Simulation summary

| Crystal | Symmetry | System | Functional | Remark | Result |
|---|---|---|---|---|---|
| Pd₂Si | No. 189 | unsupported (0001) film with a thickness of 1.25 nm, made, 7 atomic layers, both faces Pd/Si-terminated and cut 1.75 Å above the next Pd/Si layer, 300 K, current along [11-20] | RPBE on rescaled r²SCAN geometries | not checked against measurements | ballistic electrical conductance per unit transverse length 4.06 G₀/nm; ballistic conductance normalised to cross-sectional area 0.249 ×10¹⁵ S/m²; (G_bal/A)/(G_bal/A)_bulk 0.694; (σ/τ)/(σ/τ)_bulk at equal constant τ 0.804 |
| ZrSi₂ | No. 63 | unsupported (001) film with a thickness of 0.73 nm, made, 4 atomic layers, 300 K, current along [1-10] | RPBE on rescaled r²SCAN geometries | not checked against measurements | ballistic electrical conductance per unit transverse length 4.46 G₀/nm; ballistic conductance normalised to cross-sectional area 0.469 ×10¹⁵ S/m²; (G_bal/A)/(G_bal/A)_bulk 2.02; (σ/τ)/(σ/τ)_bulk at equal constant τ 2.43 |
| MoP | P-6m2 | free-standing 1.13 nm thick (11-20) film, 7 atomic layers, with 5.6 O atoms/nm² adsorbed in an ordered layer on the top face, 300 K, current along [1-100] | DFT-r2SCAN | not checked against measurements; magnetic here, unlike the bulk, perhaps spuriously; functionals differ widely on its moments | conductance per unit width in the ballistic limit (Fermi energy shifted by -0.2 eV) 4.29 G₀/nm; conductance per unit width in the ballistic limit (Fermi energy shifted by -0.1 eV) 3.96 G₀/nm; conductance per unit width in the ballistic limit (Fermi energy shifted by +0.1 eV) 4.42 G₀/nm; conductance per unit width in the ballistic limit (Fermi energy shifted by +0.2 eV) 3.98 G₀/nm |
| NbAs | No. 109 | unsupported (001) film with a thickness of 2.95 nm, made, 20 atomic layers, unlike faces with the top one Nb-terminated, with 8.3 O atoms/nm² adsorbed in an ordered layer on the top face, 300 K, current along the less conductive in-plane <100> axis | RPBE on rescaled r²SCAN geometries | not checked against measurements | conductance per unit width in the ballistic limit (Fermi energy shifted by -0.2 eV) 10.2 G₀/nm; conductance per unit width in the ballistic limit (Fermi energy shifted by -0.1 eV) 7.78 G₀/nm; conductance per unit width in the ballistic limit (Fermi energy shifted by +0.1 eV) 6.56 G₀/nm; conductance per unit width in the ballistic limit (Fermi energy shifted by +0.2 eV) 9.26 G₀/nm |